Computed values

DFT-LDA gives a sheet of Zr2TiS4Se2 in Cm (2 layers) (remark: doubtful) an ionization potential of 6.00 eV.
GLLB-SC gives monoclinic N6ScY5 in C2/m, no. 12 a hole mass (harmonic mean over directions) of 0.446 m_e.